First-principles data

According to PBE+U, Sr2VNbO6 (P4/mmm) has a density of states within about 0.2 eV of the Fermi level of 0.107 states/eV per atom, a spin polarisation near the Fermi level of 94.07 % and a largest spin moment on one atom of 1.770 μB.
According to DFT-PBE, CoCd5O6 (P3m1) has a volume of 16.2 Å³ per atom.
At the PET-MAD-S 1.6+D3(BJ) (machine-learned potential) level, InGa2Al2Sb5 (Cm) shows a volume of 29.8 Å³ per atom.
At the DFT-PBE level, Ba1 O6 Sr1 Ti2 (P4/mmm) (ε_[001] = +1.5%, uniaxial) shows a mean transverse strain of -0.366 %.
At the DFT-PBEsol level, Al3 As1 P2 (C222) (biaxial ε∥ = +0.8%, (001) plane) shows a volume of 21.4 Å³ per atom.
According to DFT-PBEsol, Cd2 Ce1 In3 Rh1 (P-4m2) (biaxial ε∥ = +1%, (100) plane) has a magnetic moment of 0.09 μB per atom.
At the DFT (r2SCAN) level, WO3 (Pm-3m) (+1.6% biaxial strain in the (110) plane) shows a lowest optical phonon at the zone centre (negative if imaginary) of -351.6 cm⁻¹.
At the DFT-PBE level, Co9 Ga4 Tb3 (Pm-3m) shows a lattice constant a of 6.133 Å.
According to DFT-PBEsol, C2 Hf1 Si1 (P3m1) has a volume of 13.0 Å³ per atom.
According to DFT-PBEsol, PbGe3Te4 (Pm) (remark: doubtful: it includes the strain energy of another functional's geometry) has a formation energy of -0.12 eV per atom.
According to DFT-PBE, Al1 Mn8 Zr3 (Cm) has a lattice constant a of 8.389 Å, a lattice constant b of 4.894 Å, a lattice constant c of 8.121 Å and a β of the conventional cell of 90.10 °.
According to PBE+U, F7 Mn1 Na2 V1 (Imma) has a magnetic moment of 0.64 μB per atom.
According to PW91, Ag1 Mn1 Pt1 Sn1 (F-43m) (lattice parameters set to MnPtAgGe values) has a magnetic moment of 0.96 μB per atom.
At the DFT-PBEsol level, AlNi (R-3m) shows a density of states within about 0.2 eV of the Fermi level of 0.393 states/eV per atom.
At the DFT (r2SCAN) level, Al1 Ir1 Ru1 Ti1 (P4mm) (ε_[110] = +1%, uniaxial) shows a lowest optical phonon at the zone centre (negative if imaginary) of 139.7 cm⁻¹.
At the DFT (r2SCAN) level, TaMoCuAl5 (P4/mmm) (-2% biaxial strain in the (001) plane) shows a lattice constant a of 3.710 Å, a lattice constant c of 8.435 Å, a density of 6.797 g/cm³, a mean distance to the nearest neighbour of 2.624 Å, a shortest distance from Ta to its first shell of neighbours of 2.624 Å and a longest distance from Ta to its first shell of neighbours of 2.901 Å.